Calculated properties

Task: estimate the r2SCANh result for AlIn3Sb3As (R3m) (remark: doubtful: it includes the strain energy of another functional's geometry).
Answer: E_mix (ref. In4Sb3As and Al4Sb3As, both P-43m) 3.971 meV atom⁻¹